ZrF$_{4}$(100) in the β phase, reaction Zr(PMe3)* + PMe3(g) → Zr(PMe3)2* at a top Zr atom (originally bonded to 6 F), 1.54 nm² supercell by rev-vdW-DF2//r2SCAN+rVV10 (remark: not checked against measurements; a state may be metastable) -> reaction energy ΔE for taking up the ligand -0.25 eV
fluorinated anatase TiO$_{2}$(101) at 10.3 F/nm², reaction Ti(acac)2* + F* + Sn(acac)2(g) → Ti(acac)3* + SnF(acac)(g) at a top Ti atom (originally bonded to 4 O and 2 F), 1.16 nm² supercell by ωB97M-V//r2SCAN+rVV10 (remark: not checked against measurements; a state may be metastable; crowded by its periodic images) -> reaction energy ΔE for taking up the ligand 0.50 eV
amorphous HfO2 with 6.7 F per nm², reaction Hf(acac)* + F* + Hacac(g) → Hf(acac)2* + HF(g) at a top Hf atom (originally bonded to 5 F and 1 O), 1.19 nm² cell by ωB97M-V//r2SCAN+rVV10 (remark: not checked against measurements; a state may be metastable; crowded by its periodic images; one patch of a glass that a learned potential made; the surface is metastable, as it has a lower form) -> reaction energy ΔE for taking up the ligand -0.21 eV
fluorinated (10$\bar{1}$0) facet of wurtzite-phase ZnO carrying 11.9 F per square nanometre, reaction Zn* + F* + iPrOH(g) → Zn(OiPr)* + HF(g) at a top Zn atom (originally bonded to 4 F and 1 O), 1.34 nm² supercell by RPBE//r2SCAN+rVV10 (remark: not checked against measurements; the surface is metastable, as it has a lower form) -> reaction energy ΔE for taking up the ligand 0.33 eV
adatom on Mo(110), reaction Mo(CO)2* + CO(g) → Mo(CO)3* at the added Mo atom (originally bonded to 4 Mo), 1.75 nm² supercell by rev-vdW-DF2//r2SCAN+rVV10 (remark: not checked against measurements; a state may be metastable; a structure isn't fully relaxed) -> reaction energy ΔE for taking up the ligand -2.28 eV
bare MgO(100), reaction Mg(acac)* + Hacac(g) → Mg(acac)2* + H* (on O) at a top Mg atom (originally bonded to 5 O), 1.41 nm² cell by r2SCAN+rVV10 (remark: not checked against measurements; a state may be metastable; crowded by its periodic images) -> reaction energy ΔE for taking up the ligand -1.33 eV
ZrF$_{4}$(100) in the β phase, reaction Zr(OiPr)2* + F* + iPrOH(g) → Zr(OiPr)3* + HF(g) at a top Zr atom (originally bonded to 6 F), 1.54 nm² supercell by HSE06-D3(BJ)//r2SCAN+rVV10 (remark: not checked against measurements; a state may be metastable) -> reaction energy ΔE for taking up the ligand 0.67 eV
amorphous HfF4, reaction HfI3* + F* + SiI4(g) → HfI4* + SiFI3(g) at a top Hf atom (originally bonded to 6 F), 1.39 nm² cell by r2SCAN+rVV10 (remark: not checked against measurements; a state may be metastable; one site of one small amorphous model) -> reaction energy ΔE for taking up the ligand 0.59 eV
pristine Cu$_{2}$O(111) surface, reaction Cu* + Htfac(g) → Cu(tfac)* + H* (on O) (tfac = trifluoroacetylacetonate) at a top Cu atom (originally bonded to 1 O), 1.24 nm² supercell by RPBE//r2SCAN+rVV10 (remark: not checked against measurements) -> reaction energy ΔE for taking up the ligand 0.09 eV
bare ($\bar{1}$11) surface of monoclinic ZrO$_{2}$, reaction Zr* + CH3COOH(g) → Zr(CH3COO)* + H* (on O) at a top Zr atom (originally bonded to 6 O), 1.33 nm² supercell by HSE06-D3(BJ)//r2SCAN+rVV10 (remark: not checked against measurements) -> reaction energy ΔE for taking up the ligand -2.75 eV
CuCl$_{2}$ (001) surface, reaction Cu* + PMe3(g) → Cu(PMe3)* at a top Cu atom (originally bonded to 4 Cl), 1.67 nm² supercell by RPBE//r2SCAN+rVV10 (remark: not checked against measurements; a lower magnetic state may exist; a state may be metastable; its electronic state is in doubt) -> reaction energy ΔE for taking up the ligand -0.17 eV
CaF$_{2}$ (111) surface, reaction Ca* + F* + SiBr4(g) → CaBr* + SiFBr3(g) at a top Ca atom (originally bonded to 7 F), 1.52 nm² supercell by HSE06-D3(BJ)//r2SCAN+rVV10 (remark: not checked against measurements) -> reaction energy ΔE for taking up the ligand -0.85 eV